[r²SCAN with the RPA's correction] Li₂CuGa₂ in R-3m, neutral lithium-site vacancy (V_Li): RPA-corrected vacancy formation energy of the least electronegative element = 0.45 eV